O vacancy close to an interface in the HfO2:La/SiO2/Si(001) stack, 0.3 Å into the amorphous SiO2 from interface 3, the second interface of SiO2 with HfO2, total charge 0, reaction: the O vacancy + H2 → 2 H on its cations; DFT (r2SCAN) (remark: one path at one site in one model; not checked against measurements); relative energy of the initial state (zero: separated neutral site and H2 gas molecule) 0.03 eV; energy at the top of the minimum-energy path relative to the unreacted neutral site and isolated H2 0.16 eV; energy change from the isolated neutral site and gaseous H2 to the final state -1.10 eV
O vacancy near the SiO2/polar-Al0.25Ga0.75N interfaces, 3.0 Å into the amorphous SiO2 from interface 1, the metal face, (0001), of Al0.25Ga0.75N against SiO2, total charge 0, reaction: Si-Si + H2 → Si-H + H-Si; r²SCAN+rVV10 (remark: one path at one site in one model; not checked against measurements); relative energy of the initial state (zero: separated neutral site and H2 gas molecule) 0.56 eV; energy at the top of the minimum-energy path relative to the unreacted neutral site and isolated H2 1.12 eV; energy change from the isolated neutral site and gaseous H2 to the final state -0.72 eV
regular Si-Si bond near the SiO2/Si0.75Ge0.25(001) interface with Si0.75Ge0.25 strained to Si, 1.5 Å into the Si0.75Ge0.25 from interface 1, total charge 0, reaction: Si-Si + H2 → Si-H + H-Si; hybrid DFT (HSE06) (remark: one path at one site in one model; not checked against measurements); relative energy of the initial state (zero: separated neutral site and H2 gas molecule) 1.18 eV; energy at the top of the minimum-energy path relative to the unreacted neutral site and isolated H2 2.30 eV; energy change from the isolated neutral site and gaseous H2 to the final state 0.86 eV
unbroken Hf-O bond near the interface of monoclinic HfO2(001) on top of amorphous SiO2, 0.1 Å into the monoclinic HfO2 from interface 2, total charge 0, reaction: among the atoms of Hf-O + H2, a step that breaks Si-O and H-H and forms Si-H, Si-O and O-H; r²SCAN+rVV10 (remark: one path at one site in one model; not checked against measurements); relative energy of the initial state (zero: separated neutral site and H2 gas molecule) -0.09 eV; energy change from the isolated neutral site and gaseous H2 to the final state 1.31 eV